Calculated properties

## TaBeB (space group P-6m2), (11-21) surface
r2SCAN results
surface energy per unit area: 3.93 J/m²